1. trigonal Ru2PtCu4Al3 (P3m1), lattice fixed to that of Co2PtCu4Al3: DFT-PBEsol density of states within about 0.2 eV of the Fermi level 0.697 states/eV per atom
2. AuCu2GaS4 (I-42m), +1% biaxial strain in the (001) plane: PBEsol+DMFT largest lasting moment of a d shell in the paramagnet 0.019 μB, largest instantaneous moment of a d shell 0.417 μB, mass enhancement of the quasiparticles 1.007
3. orthorhombic Ru6Al5Si (Cmmm): PET-MAD-S 1.6 (machine-learned potential) lowest optical phonon at the zone centre (negative if imaginary) 133.6 cm⁻¹
4. HfZr2S5Te (P1), +2% biaxial strain in the (001) plane: r²SCAN+D3(BJ) hole mass (harmonic mean over directions) 0.800 m_e, energy relative to the unstrained cell 8.700 meV/atom, mean in-plane stress, positive in tension 2.791 GPa